PtPd5Ge3 in #38; GGA-PBEsol; cell volume per atom: 14.8 Å3/atom
silicon dioxide in #82; PBE+D3 (remark: doubtful: it includes the strain energy of another functional's geometry); ΔE_f: -2.61 eV atom⁻¹; vs expt.: SiO2 (phase not stated): formation enthalpy -910.9 kJ/mol (298.15 K, solid)
antifluorite Mg2Ge in Fm-3m, neutral Li interstitial, 24-atom cell; PBE+D3(BJ); calculated highest occupied to lowest unoccupied eigenvalue gap: 0.000 eV
Co2GeSi in P21, (100) surface, 4.5 Å film; GGA-PBE (remark: doubtful: it includes the strain energy of another functional's geometry); surface formation energy: 1.39 J m⁻²